{"compound": "Si on the Ga site at the 180° domain boundary on the (21-30) plane in wurtzite GaN", "system": "IDB* domain wall, kink-to-kink distance 2½ cells, step carried by the kinks already present, charge state q = +1, planar defect density of 1 per 87 Å² of wall", "method": "LDA on r²SCAN+rVV10 geometries", "remark": "not checked against measurements", "clean-wall barrier for an equal wall area [eV]": 1.146}
{"compound": "reaction Ru(EtCp)* → Ru* + (EtCp)* on Ru(0001)", "method": "harmonic transition-state theory on r²SCAN+rVV10//rev-vdW-DF2", "remark": "the same calculation in rev-vdW-DF2 missed its lab check on barriers; DFT didn't follow the whole path", "base-10 logarithm of the forward reaction rate constant in s⁻¹ at 200 °C": 1.8, "base-10 logarithm of the forward reaction rate constant in s⁻¹ at 300 °C": 3.6, "base-10 logarithm of the forward reaction rate constant in s⁻¹ at 400 °C": 4.8, "base-10 logarithm of the per-site reverse rate constant in s⁻¹ at 300 °C and unit coverages": 3.4}
{"compound": "single Ru_Si defect 0.4 Å beneath the Si-terminated NbSi2(10-12) surface", "method": "rev-vdW-DF2", "perpendicular height of ruthenium measured from the outermost atoms of the clean surface [Å]": -0.25, "off-site relaxation distance of ruthenium [Å]": 0.26, "minimum Ru–Si interatomic distance [Å]": 2.48, "minimum Ru–Nb interatomic distance [Å]": 2.57, "net charge on ruthenium (Bader partitioning) [e]": -0.72, "maximum displacement of the host atoms [Å]": 0.60}
{"compound": "beta-Ga2O3", "space_group": "C2/m", "system": "Cu on Ga's site, charge 0, spin 1, on the Ga site with 6 O at a mean 2.00 Å, about Cs symmetry, nucleus: Ga with 6 O at 1.94 to 2.08 Å, 3.04 Å from the atom with the most spin, mean of 2 alike", "method": "DD-PBE0 on HSE06 geometries", "remark": "the isotropic part lacks core polarization", "Fermi contact term for ⁶⁹Ga [MHz]": -16.9, "anisotropic part (A∥ − a_iso)/2 of the ⁶⁹Ga hyperfine interaction [MHz]": 0.41}
{"compound": "beta-silicon carbide", "system": "substitutional rhodium impurity at the silicon site (Rh_Si)", "method": "r²SCAN with HSE06 band edges + a polaron self-interaction correction", "zero-phonon transition energy for hole capture by the q = 0 defect [eV]": 1.52, "Franck–Condon relaxation energy on hole trapping by the 0 charge state [eV]": 0.27, "mean phonon energy ħω for hole capture at q = 0 [meV]": 83, "Huang–Rhys factor (lower bound) for hole capture in the 0 charge state": 3.3, "classical hole capture barrier from the configuration coordinate diagram (initial charge 0) [eV]": 1.44, "emission linewidth at 300 K for hole capture by the 0 charge state [eV]": 0.37}
{"compound": "magnesium aluminate spinel", "system": "arsenic interstitial defect (As_i)", "method": "G0W0@r²SCAN + r²SCAN relaxation energies", "remark": "a lower state may be missing; a charge may not be stable; the host's gap may be too narrow; not converged with the cell's size; not checked against measurements", "transition level ε(2+/1+) measured from the VBM [eV]": 4.60, "transition level ε(1+/0) measured from the VBM [eV]": 4.81}
{"compound": "rutile tin dioxide", "space_group": "P4_2/mnm", "system": "substitutional hydrogen impurity at the oxygen site (H_O), charge state +1", "method": "GGA-PBEsol", "remark": "rough, as a distortion around the defect is nearly unstable", "H self-force constant along the softest principal axis [eV/Å²]": 1.9, "on-site force constant of H along the intermediate principal axis [eV/Å²]": 2.1, "on-site IFC of H (stiffest axis) [eV/Å²]": 3.8}
{"compound": "initially bare Si0.5Ge0.5(100), with buckled dimers (p(2×2)), after adsorbing 13.1 F per nm²", "system": "reaction 1/2 F2(g) → F(surface), 1.23 nm² surface cell", "method": "(RPA+rSE)@PBEsol//r²SCAN+rVV10", "remark": "r2SCAN+rVV10 missed its lab check on metals; a rebuilt layer, which a real surface needn't reach; one random arrangement of the alloy", "average reaction energy from zero to this coverage [eV]": -4.33}